Simulation summary

Calculations on Mg2Ti3Ag [P4/mmm] with optB88-vdW (remark: doubtful: it relaxed to a cell whose proportions differ from the given one's by over 8%) yield a density of states within about 0.2 eV of the Fermi energy of 1.137 states/eV per atom, a spin polarization near the Fermi level of 0.65 % and a largest on-site spin moment of 0.537 μB. With r2SCAN meta-GGA, we obtain for SrCa2LaNi [P4/mmm] a density of states within about 0.2 eV of the Fermi energy of 0.716 states/eV per atom. With OFR2, we obtain for intermetallic Nb5Mo3 [P4/mmm, tetragonal] (under biaxial strain of -1% in the (100) plane) a density of states within about 0.2 eV of the Fermi energy of 0.778 states/eV per atom. Calculations on intermetallic Zr2RuIn [P4/mmm, tetragonal] (at p = 8 GPa) with r2SCAN meta-GGA yield a density of states within about 0.2 eV of the Fermi energy of 0.724 states/eV per atom and an avg. Fermi velocity vF of 3.036 10⁵ m/s. Calculations on intermetallic Li2Al [Cmmm, orthorhombic] with vdW-DF-C09 yield a density of states within about 0.2 eV of the Fermi energy of 0.287 states/eV per atom. With r2SCAN meta-GGA, we obtain for GeSb3 [R-3m] a density of states within about 0.2 eV of the Fermi energy of 0.318 states/eV per atom. With rMS-RPBEl, we obtain for tungsten hafnium niobium oxide (WHfNbO6) [P312, trigonal] a density of states within about 0.2 eV of the Fermi energy of 0.809 states/eV per atom. Calculations on B2 MnPd [Pm-3m, cubic] (under biaxial strain of +2% in the (110) plane) with r2SCAN+rVV10 (remark: not the ground state) yield a density of states within about 0.2 eV of the Fermi energy of 0.497 states/eV per atom, a spin polarization near the Fermi level of -42.68 % and a largest on-site spin moment of 4.256 μB. Experimentally, unstrained MnPd (CuAuI type, P4/mmm) has an ordered moment of 4.4 μB (for Mn, 298 K, neutron diffraction). Calculations on C1 Hf1 N2 Nb2 [Immm, orthorhombic] (keeping the HfZr2CN2 lattice) with r2SCAN meta-GGA yield a density of states within about 0.2 eV of the Fermi energy of 0.316 states/eV per atom, a Drude ħω_p (rms average over x, y and z) of 5.466 eV and a direction-averaged resistivity scaling figure of merit (ρ0λ) of 12.08 10⁻¹⁶ Ω m². Calculations on delta-AuSn [P63/mmc, hexagonal] (-1% [0001] uniaxial strain) with DFT (PBEsol) yield a density of states within about 0.2 eV of the Fermi energy of 0.327 states/eV per atom, an avg. Fermi velocity vF of 11.53 10⁵ m/s, an energy difference ΔE with respect to the unstrained lattice of 1.024 meV/atom and an axial stress under uniaxial loading (tensile positive) of -1.517 GPa. With r2SCAN meta-GGA, we obtain for intermetallic TiTaCu [P4/nmm, tetragonal] (at p = 9 GPa) a density of states within about 0.2 eV of the Fermi energy of 0.850 states/eV per atom. Calculations on intermetallic CaYCuAg [F-43m, cubic] (keeping the CaYAuAg lattice) with DFT-LDA yield a density of states within about 0.2 eV of the Fermi energy of 0.717 states/eV per atom and an avg. Fermi velocity vF of 5.232 10⁵ m/s. Calculations on hafnium iridium silicide (HfIr2Si2) [I4/mmm, tetragonal] with r2SCAN meta-GGA yield a density of states within about 0.2 eV of the Fermi energy of 0.294 states/eV per atom. With r2SCAN meta-GGA, we obtain for intermetallic ScZrCoZn [P4mm, tetragonal] (applied [001]–[100] shear of +4.5%) (remark: doubtful: two programs disagree under PBEsol) a density of states within about 0.2 eV of the Fermi energy of 0.625 states/eV per atom and a largest on-site spin moment of 1.476 μB. With HISS, we obtain for Bi1 P1 Sc2 [P63/mmc, hexagonal] a density of states within about 0.2 eV of the Fermi energy of 0.184 states/eV per atom, an isotropic shear modulus μ (Hill approximation) of 52.83 GPa, a Hill-averaged Young's modulus of 131.2 GPa, a stiffness matrix element C11 of 136.9 GPa, a stiffness matrix element C12 of 46.76 GPa and a stiffness matrix element C13 of 61.71 GPa. With r2SCAN meta-GGA, we obtain for Ag2Cu3Al2 [C2/m] (-3% uniaxial strain along [001], other dimensions held) a density of states within about 0.2 eV of the Fermi energy of 0.252 states/eV per atom, an energy difference ΔE with respect to the unstrained lattice of 7.309 meV/atom and an axial stress under uniaxial loading (tensile positive) of -5.625 GPa. With rev-vdW-DF2, we obtain for titanium manganese telluride (TiMnTe4) [P-3m1, trigonal] (at p = 0.5 GPa) a density of states within about 0.2 eV of the Fermi energy of 0.645 states/eV per atom, a spin polarization near the Fermi level of -16.01 % and a largest on-site spin moment of 2.914 μB. Calculations on As1 Mn1 O1 Sc1 [P4/nmm, tetragonal] (under biaxial strain of +0.5% in the (001) plane) with r2SCAN meta-GGA yield a density of states within about 0.2 eV of the Fermi energy of 0.438 states/eV per atom, a spin polarization near the Fermi level of 11.23 %, a largest on-site spin moment of 3.676 μB, an energy difference ΔE with respect to the unstrained lattice of 0.416 meV/atom and a mean in-plane stress σ∥ (positive = tensile) of 0.812 GPa. Calculations on scandium palladium carbide (Sc3PdC) [I4/mcm, tetragonal] with SCAN+rVV10 yield a density of states within about 0.2 eV of the Fermi energy of 0.945 states/eV per atom. Calculations on Er2BiS2 [I4/mmm] with MGGAC yield a density of states within about 0.2 eV of the Fermi energy of 2.177 states/eV per atom, a spin polarization near the Fermi level of -91.37 % and a largest on-site spin moment of 2.732 μB. With DFT-LDA, we obtain for Pt3In4 [R-3m] (on the lattice of Rh3In4) a density of states within about 0.2 eV of the Fermi energy of 0.362 states/eV per atom. With optB88-vdW, we obtain for As3 Ga5 N2 [R3m, rhombohedral] a density of states within about 0.2 eV of the Fermi energy of 0.123 states/eV per atom. Calculations on intermetallic NbW2Au3 [P4/mmm, tetragonal] (keeping the NbW2Ir3 lattice) with r2SCAN+SOC yield a density of states within about 0.2 eV of the Fermi energy of 0.882 states/eV per atom. Calculations on intermetallic Sc2NiZn [Fm-3m, cubic] with optB88-vdW yield a density of states within about 0.2 eV of the Fermi energy of 0.659 states/eV per atom and an avg. Fermi velocity vF of 4.010 10⁵ m/s. Calculations on Co2Si [Fm-3m] (+2% biaxial strain in the (001) plane) with r2SCAN+rVV10 yield a density of states within about 0.2 eV of the Fermi energy of 1.239 states/eV per atom, an avg. Fermi velocity vF of 3.019 10⁵ m/s, a spin polarization near the Fermi level of -63.52 %, a largest on-site spin moment of 0.596 μB, an energy difference ΔE with respect to the unstrained lattice of 7.304 meV/atom and a mean in-plane stress σ∥ (positive = tensile) of 4.994 GPa. With OFR2, we obtain for intermetallic Ta2Ru3Al [Cmmm, orthorhombic] a density of states within about 0.2 eV of the Fermi energy of 0.643 states/eV per atom. With DFT-LDA, we obtain for orthorhombic NiSi [Pnma, orthorhombic] (biaxially strained by +2% in the (100) plane, cell otherwise fixed) (remark: doubtful) a density of states within about 0.2 eV of the Fermi energy of 0.251 states/eV per atom. Calculations on intermetallic SrTiPt2In [I-4m2, tetragonal] with WC yield a density of states within about 0.2 eV of the Fermi energy of 1.052 states/eV per atom. With r2SCAN meta-GGA, we obtain for intermetallic LuCd2 [P6/mmm, hexagonal] a density of states within about 0.2 eV of the Fermi energy of 0.573 states/eV per atom, an avg. Fermi velocity vF of 6.798 10⁵ m/s, a Drude ħω_p (rms average over x, y and z) of 6.099 eV, an ab-plane unscreened plasma frequency of 5.456 eV, a bare c-axis plasma frequency ωp,c of 7.217 eV and a direction-averaged resistivity scaling figure of merit (ρ0λ) of 10.39 10⁻¹⁶ Ω m². Calculations on chromium germanide (Cr3Ge) [Pm-3n, cubic] (biaxially strained by -4.5% in the (111) plane, cell otherwise fixed) with SCAN yield a density of states within about 0.2 eV of the Fermi energy of 0.660 states/eV per atom. Calculations on intermetallic CoMo3 [Immm, orthorhombic] (+0.5% [001] uniaxial strain) with HSE06 hybrid DFT yield a density of states within about 0.2 eV of the Fermi energy of 0.525 states/eV per atom, a spin polarization near the Fermi level of 1.32 % and a largest on-site spin moment of 2.128 μB. With DFT-LDA, we obtain for iridium boride (Ir2B3) [P63/mmc, hexagonal] a density of states within about 0.2 eV of the Fermi energy of 0.226 states/eV per atom.